When cubic Na6HSe2Cl (Fm-3m) is calculated with r²SCAN+rVV10, the crystallographic density Dx is 2.62 g/cm³, the ΔE vs. competing phases is 139 meV/atom and the atomization energy per atom is 2.69 eV atom⁻¹.